Crystal, Symmetry, Case, Functional, Change of the net moment by a vacancy [μB]
Ga2Ca4As2S3, #166, neutral sulfur vacancy defect, DFT (r2SCAN), 0.00
Ba4PoS3, #12, neutral sulfur vacancy defect, r2SCAN+rVV10, 1.03